amorphous-phase InGaZnO4, O atom (bonded to 1 In, 1 Ga and 1 Zn at 1.84 to 2.05 Å), defect-free, melt-quenched sample 3; HSE06 on r2SCAN geometries (remark: such values missed their lab check; a learned potential made the glass); ¹⁷O quadrupole coupling constant (C_Q) 5.43 MHz